DFT results

[RPBE] W2IrCu (space group No. 25): electronic DOS in a window of about ±0.2 eV centered on the Fermi energy = 0.644 states/eV per atom, average Fermi velocity = 4.021 10⁵ m/s
[rev-vdW-DF2] 3R-calcium disilicide: electronic DOS in a window of about ±0.2 eV centered on the Fermi energy = 0.225 states/eV per atom, average Fermi velocity = 4.110 10⁵ m/s
[DFT-PBEsol] Sc3YN (space group Pm-3m): electronic DOS in a window of about ±0.2 eV centered on the Fermi energy = 1.592 states/eV per atom, Hill shear modulus = 24.09 GPa, VRH Young's modulus = 65.86 GPa, stiffness matrix element C11 = 98.03 GPa, stiffness matrix element C12 = 74.95 GPa, stiffness matrix element C44 = 39.23 GPa
[DFT-PBEsol] TaZrC2 (space group No. 123): electronic DOS in a window of about ±0.2 eV centered on the Fermi energy = 0.284 states/eV per atom, average Fermi velocity = 7.520 10⁵ m/s, ħω_p (directional average) = 6.364 eV, free-carrier plasma energy in the ab plane = 6.268 eV, Drude plasma energy ħω_p along the c axis = 6.551 eV, direction-averaged ρλ = 9.806 10⁻¹⁶ Ω m²
[DFT-PBE] Mg2La (space group No. 227): electronic DOS in a window of about ±0.2 eV centered on the Fermi energy = 0.909 states/eV per atom
[vdW-DF-C09] tetragonal diplatinum silicide, uniaxially strained by +0.75% along [100]: electronic DOS in a window of about ±0.2 eV centered on the Fermi energy = 0.248 states/eV per atom, average Fermi velocity = 10.70 10⁵ m/s, total energy per atom referenced to zero strain = 0.408 meV per atom, tension-positive uniaxial stress = 0.967 GPa
[DFT-PBEsol] B11 TiAu: electronic DOS in a window of about ±0.2 eV centered on the Fermi energy = 0.523 states/eV per atom, average Fermi velocity = 4.248 10⁵ m/s, Hill shear modulus = 71.66 GPa, VRH Young's modulus = 187.4 GPa, stiffness matrix element C11 = 209.1 GPa, stiffness matrix element C12 = 140.5 GPa
[DFT (LDA)] BaSn (space group No. 63): electronic DOS in a window of about ±0.2 eV centered on the Fermi energy = 0.434 states/eV per atom, average Fermi velocity = 2.995 10⁵ m/s